Simulation summary

[r2SCAN] Dy₉Sb₅O₅ in P4/n, no. 85: oxygen 2p occupation number per atom = 4.9, O 2p-band center vs. E_F (occupied states) = -6.11 eV
[r2SCAN+rVV10] C₆H₄CuN₄O₂ in P2₁2₁2₁, no. 19: magnetic moment = 0.06 Bohr magnetons per atom
[r2SCAN+rVV10] Ba₂YIn₂Bi₄ in C2/m, no. 12: barium 5p occupation number per atom = 6.0, Ba 5p-band center vs. E_F (occupied states) = -14.48 eV, yttrium 4d occupation number per atom = 1.9, indium 5s occupation number per atom = 1.4, In 5s-band center vs. E_F (occupied states) = -5.39 eV, indium 5p occupation number per atom = 1.9
[r2SCAN+SOC] alpha-UOF₄: valence-band spin splitting = 72 meV, conduction-band spin splitting = 86 meV
[r2SCAN+U] BaFePoO₆ in C2, no. 5: magnitude of the spin contribution to the iron magnetic moment in the presence of SOC = 3.35 μ_B, total spin magnetic moment with spin-orbit coupling = 4.00 μB per formula unit
[r2SCAN] K2Ca2Si2O7 in P-31m: E above hull = 11 meV per atom, atomisation energy per atom = 5.65 eV per atom, ρ = 3.10 g/cc
[r2SCAN] orthorhombic TiNiSi in Pnma, no. 62: ε_2 at 3 eV excluding the intraband (Drude) term = 13, ε_2 at 5 eV excluding the intraband (Drude) term = 11
[r2SCAN shifted to the HSE06 gap] BaCa2ZnO4 in Cmcm: refractive index along the a axis at 589 nm = 1.93, refractive index n along [010] at λ = 589 nm = 1.93, refractive index along the c axis at 589 nm = 1.91
[r2SCAN+rVV10] SrHgPaBr₆ in P3̄1c, no. 163: mercury 5d occupation number per atom = 10, occupied Hg 5d band center relative to the valence band maximum = -4.81 eV, protactinium 6d occupation number per atom = 2.2, protactinium 5f occupation number per atom = 1.8, occupied Pa 5f band center relative to the valence band maximum = -1.28 eV, bromine 4p occupation number per atom = 5.4
[r2SCAN+U] NaUSiO₅ in C2/c, no. 15: density of states effective mass for electrons = 10 m₀, N_c at 300 K = 8.1e+20 cm⁻³, energy offset of the next same-spin conduction band = 0.04 eV, m_dh* = 46 m₀, N_V (300 K) = 7.7e+21 cm⁻³, ΔE to next VB (same spin) = 1.02 eV
[r2SCAN] SrLaPd₂ in Amm2, no. 38: ε_2 at 3 eV excluding the intraband (Drude) term = 11, ε_2 at 5 eV excluding the intraband (Drude) term = 5.3
[HSE06] Ni₂Se₃O₈ in C2/c, no. 15: largest magnitude of the magnetisation integrated over one Ni-centred atomic sphere = 1.72 μ_B
[r2SCAN] LaOs₂B₂ in Fddd, no. 70: formation energy from the elements = -0.52 eV per atom
[r2SCAN] LaAuSi in P63/mmc: electric field gradient V_zz at La = -2.44 ×10²¹ V/m², (V_xx − V_yy)/V_zz at the La site = 0.00, magnitude of C_Q(La) = 12.2 MHz, highest zero-field quadrupole resonance frequency of the La nuclei = 2.61 MHz, electric field gradient V_zz at Si = -2.05 ×10²¹ V/m², (V_xx − V_yy)/V_zz at the Si site = 0.00
[r2SCAN+rVV10] K₂Ce₂S₅ in Cmce, no. 64: formation energy from the elements = -1.90 eV per atom
[r2SCAN] Hf₂Ni₁₂P₇ in P6̄, no. 174: average Bader volume of Hf = 12.8 Å³, average Bader volume of Ni = 10.2 Å³, average Bader volume of P = 13.9 Å³